DFT results

With r²SCAN, we obtain for a (001) film of Al8RhIr2 (thickness t ≈ 11 Å (ordered-cell indices)) a density of states within about 0.2 eV of the Fermi level of 0.304 states/eV per atom.

Calculations on Ga3B5N4As4 (Cm, No. 8) with r²SCAN yield a lattice constant a of 20.83 Å, a lattice constant b of 2.973 Å and a lattice constant c of 6.549 Å.